DFT results

Task: estimate the hybrid DFT (HSE06) result for Cu₈Cr₄Ge₇O₂₄ [P2/m, #10] (remark: the magnetic order is undecided).
Answer: largest atomic moment 2.42 μB, magnetisation 0.00 T and lead of parallel spins over the best other order -43 meV per magnetic atom